| Crystal | Symmetry | System | Theory | Remark | Result |
|---|---|---|---|---|---|
| orthorhombic ordered GaSb0.25As0.75 | Amm2 | - | r²SCAN | - | mass density 5.075 g/cc; mean distance to the closest neighbouring atom 2.476 Å; cell parameter a 4.097 Å; lattice constant b 9.877 Å; lattice constant c 10.11 Å; average bond length from As to its 4 closest atoms 2.483 Å |
| tetragonal TaCr2 | I41/amd | - | LAK | - | DOS near EF (about ±0.4 eV) 0.876 states/eV per atom |
| hexagonal La3ZnAl3Si2 | P-62m | (10-10) facet, 6.2 Å film | HSE06 | - | DOS near EF (about ±0.2 eV) 0.318 states/eV per atom |
| orthorhombic MnFeGe | Pmmn | Os on the Fe site, 1 in 8 | r²SCAN | - | DOS near EF (about ±0.4 eV) 0.500 states/eV per atom; spin polarization around the Fermi energy -32.93 %; total magnetization of the cell 43.83 μ_B; maximum atom-resolved spin moment 3.546 μ_B |
| URhGa | P-62m | Pb substituting for Ga, 16.7% Pb | optB86b-vdW | - | DOS near EF (about ±0.4 eV) 1.697 states/eV per atom; spin polarization around the Fermi energy 56.00 %; total magnetization of the cell 10.06 μ_B; maximum atom-resolved spin moment 1.680 μ_B |
| hexagonal HfNb4C3 | P63/mmc | N on the C site (site 2 of 2), 16.7% N | r²SCAN | - | DOS near EF (about ±0.4 eV) 0.570 states/eV per atom |
| ilmenite-type NaMnCl3 | - | - | r2SCANh | - | maximum atom-resolved spin moment 4.555 μ_B |
| In2B2As3Sb | Cm | (010) surface, 5.6 Å film | r²SCAN | - | DOS near EF (about ±0.2 eV) 0.151 states/eV per atom |
| tetragonal Cr4Fe5 | I4/mmm | vanadium on the Cr site, 1 in 12 | r²SCAN | doubtful: the cells may be in different spin or electronic states, so their differences needn't come from the stated change | ΔE_sub -1.28 eV |
| tetragonal Ti2TaMo3 | P4mm | (110) facet, 8.9 Å film | r2SCAN+SOC | - | computed Eg 0.00 eV |
| orthorhombic YSc2In3N6 | Pmm2 | Ge on the In site (site 1 of 3), 1 in 6 | HSE06 | doubtful: it includes the strain energy of another functional's geometry | ΔE_sub 1.59 eV |
| tetragonal U2Ir2Sn | P4/mbm | (100) facet, 11.4 Å film | PBEsol+SOC | doubtful | surface energy 1.99 J m⁻² |